rhombohedral graphite (C) (R-3m, rhombohedral), strained +3.38% in shear between [1-100] and [11-20] | r²SCAN+rVV10 | nearest-neighbor distance averaged over all atoms 1.403 Å | shortest C–neighbor distance in the first coordination shell 1.403 Å | maximum first-shell C–neighbour separation r_max 1.433 Å
hexagonal VSe2 (P63mc, hexagonal), in the unit cell of VS2 | rVV10 | nearest-neighbor distance averaged over all atoms 2.458 Å | average of the 3 shortest interatomic distances from the Se site 2.459 Å
tetragonal SiSe2 (I-42d, tetragonal), in the unit cell of SiS2 | r²SCAN | nearest-neighbor distance averaged over all atoms 2.254 Å | average of the 2 shortest interatomic distances from the Se site 2.254 Å
monoclinic ordered CdGeAs0.5P1.5 (C2, monoclinic), +2% strain along [100], no Poisson relaxation | HSE | nearest-neighbor distance averaged over all atoms 2.421 Å | shortest As–neighbor distance in the first coordination shell 2.438 Å | maximum first-shell As–neighbour separation r_max 2.660 Å
trigonal CaLa2Se3 (P-3m1, trigonal), in the unit cell of BaLa2Se3 | r²SCAN | nearest-neighbor distance averaged over all atoms 3.087 Å | average of the 6 shortest interatomic distances from the Ca site 3.103 Å
TlAuI2 (C2/m), +1% uniaxial strain along [001], other dimensions held | r²SCAN | nearest-neighbor distance averaged over all atoms 2.736 Å | shortest I–neighbor distance in the first coordination shell 2.575 Å | maximum first-shell I–neighbour separation r_max 2.575 Å
orthorhombic BaAu2PbTe4 (I222, orthorhombic), in the unit cell of BaAu2GeTe4 | r²SCAN | nearest-neighbor distance averaged over all atoms 2.771 Å | average of the 4 shortest interatomic distances from the Pb site 2.884 Å
GdTaO4 (P2/c), +4.5% shear strain between [010] and [100] | GGA-PBEsol | nearest-neighbor distance averaged over all atoms 1.980 Å | shortest Gd–neighbor distance in the first coordination shell 2.304 Å | maximum first-shell Gd–neighbour separation r_max 2.542 Å